DFT results

formula  space group  case  method  remark  result
the reaction AlH3Cl* → AlH2Cl* + H* on Ru(0001)  -  -  rev-vdW-DF2  this method puts whole depositions too far uphill  surface reaction energy ΔE, each adsorbate in its own cell -0.01 eV
α-GaN  -  N-site vacancy, charge +2, spin 1/2, about C3v symmetry, nucleus: Ga with 3 N at 1.88 Å, 3.58 Å from the atom with the most spin  HSE  this charge is never the stable one; rough, as it's sensitive to the k-mesh; the isotropic part lacks core polarization  gallium-69 contact hyperfine constant -13.6 MHz; axial hyperfine coupling constant b of ⁶⁹Ga (with A∥ = a + 2b) 18.1 MHz
low-density a-InGaZnO4 (ρ = 4.75 g/cm³)  -  nearest metal to an H on metal at an O vacancy holding one H (charge +1)  LAK ΔSCF on r2SCAN geometries  not checked against measurements; a learned potential made the glass  site-to-site variation (1σ) in the Zn 2p core-level shift across the 4 sites where the atom in question is Zn 0.27 eV
Al3Zr  Pm-3m, No. 221  Zr-site vacancy  PBEsol + dilute-defect thermodynamics with r2SCAN vibrations  the same calculation in r2SCAN missed its lab check on diffusion in compounds  log10 of the equilibrium defect site fraction (per lattice site) at 400 °C, on-stoichiometry -5.9; log10 of the equilibrium defect site fraction (per lattice site) at 400 °C, 0.2 at.% Al excess -2.6; log10 of the equilibrium defect site fraction (per lattice site) at 400 °C, 0.2 at.% Zr excess -8.5